crystal; space group; case; functional; remark; γ_surf [J m-2]
CsMo3S3(0001); P6_3/m; 8.8 Å thin film; WC; doubtful: it includes the strain energy of another functional's geometry; 1.0
Mg2Sc3Pd4; P-3m1; (0001) surface, 8.7 Å film; rev-vdW-DF2; doubtful: it includes the strain energy of another functional's geometry; 1.1
PbSnSe2; P4/nmm; (100) surface, 8.7 Å film; PET-MAD-S 1.6 (machine-learned potential); -; 0.2
Nb2Sn(001); I4/mmm; 9.1 Å thin film; DFT-HSE06; doubtful: it includes the strain energy of another functional's geometry; 3.3
inverse Heusler Mn2CoGe(110); F-43m; 4.0 Å thin film; vdW-DF-cx; doubtful: it includes the strain energy of another functional's geometry; 2.5
TiMn2Pt3(010); Cmmm; 17.7 Å thin film; DFT-PBEsol; not the ground state; 2.3
TiNbSb(100); P4/nmm; 8.8 Å thin film; DFT-PBEsol; -; 1.9
PtAs(10-10); P6_3/mmc; 6.7 Å thin film; PET-MAD-S 1.6 (machine-learned potential); -; 0.7
Ti2Al3; I4/mmm; (100) surface, 4.2 Å film; DFT-HSE06; doubtful: it includes the strain energy of another functional's geometry; 1.7
Ag4Cu(110); P4/mmm; 8.0 Å thin film; r2SCAN+rVV10; -; 1.3
MgZrCo(110); Cmcm; 12.4 Å thin film; MACE-MPA-0 (machine-learned potential); -; 1.5
PtNiSi(001); P4/nmm; 12.0 Å thin film; DFT-r2SCAN; -; 1.8